Simulation summary

At the r²SCAN+rVV10 level, the reaction Si2H6 → SiH2(SiH3)* + H* (opening one of the surface's Si-Si bonds) on H-capped silicon (100)-(2×1) surface, one H on each atom of the dimers (supercell area of 1.18 nm²) shows a length of the new Si-Si bond in the product of 2.35 Å and a H–Si bond length of the newly formed bond in the product of 1.49 angstrom.